{"compound": "InGa2As2Sb", "space_group": "P3m1", "system": "selenium at the antimony position (Se_Sb), sublattice concentration 1/4", "method": "DFT-LDA", "density of states N(E) averaged over approximately EF ± 0.4 eV [states/eV per atom]": 0.127}
{"compound": "ZrCuSiAs", "space_group": "P4/nmm", "method": "WC", "density of states N(E) averaged over approximately EF ± 0.4 eV [states/eV per atom]": 0.203}
{"compound": "hexagonal FeSe", "method": "GGA-PBE", "density of states N(E) averaged over approximately EF ± 0.4 eV [states/eV per atom]": 1.125, "spin polarization near the Fermi level [%]": -43.74, "highest spin magnetic moment among all atomic sites [μB]": 2.287}
{"compound": "β-TiCl3", "system": "neutral carbon interstitial (C_i), simulation box of 24 atoms", "method": "r2SCAN+rVV10", "density of states N(E) averaged over approximately EF ± 0.4 eV [states/eV per atom]": 0.281, "net magnetic moment of the simulation cell (spin only) [μB]": 0.000, "highest spin magnetic moment among all atomic sites [μB]": 0.002}
{"compound": "delta3-MoN", "system": "carbon at the nitrogen position (C_N) (site 2 of 2), sublattice concentration 1/16", "method": "GGA-PBE", "density of states N(E) averaged over approximately EF ± 0.4 eV [states/eV per atom]": 0.435}
{"compound": "TiV3O8", "space_group": "C2/m", "method": "r²SCAN", "density of states N(E) averaged over approximately EF ± 0.4 eV [states/eV per atom]": 0.423, "spin polarization near the Fermi level [%]": 99.30, "highest spin magnetic moment among all atomic sites [μB]": 0.862}
{"compound": "Ti2MnFe", "space_group": "P4/mmm", "system": "biaxially strained by +1.5% in the (001) plane", "method": "GGA-PBE", "density of states N(E) averaged over approximately EF ± 0.4 eV [states/eV per atom]": 0.740, "spin polarization near the Fermi level [%]": -36.50, "highest spin magnetic moment among all atomic sites [μB]": 0.768}
{"compound": "HfTaC2", "space_group": "R-3m", "method": "MS2", "density of states N(E) averaged over approximately EF ± 0.4 eV [states/eV per atom]": 0.265}
{"compound": "Ge2PbC3", "space_group": "P3m1", "system": "aluminum at the lead position (Al_Pb), sublattice concentration 1/4", "method": "GGA-PBE", "density of states N(E) averaged over approximately EF ± 0.4 eV [states/eV per atom]": 0.215}
{"compound": "Ti2Se3Te", "space_group": "P3m1", "method": "r2SCAN+rVV10", "density of states N(E) averaged over approximately EF ± 0.4 eV [states/eV per atom]": 0.462}
{"compound": "NbMoS4", "space_group": "P-6m2", "system": "tantalum at the molybdenum position (Ta_Mo), sublattice concentration 1/4", "method": "optB88-vdW", "remark": "doubtful", "density of states N(E) averaged over approximately EF ± 0.4 eV [states/eV per atom]": 0.481}
{"compound": "WReS3Se", "space_group": "P3m1", "method": "r2SCAN+rVV10", "density of states N(E) averaged over approximately EF ± 0.4 eV [states/eV per atom]": 0.361}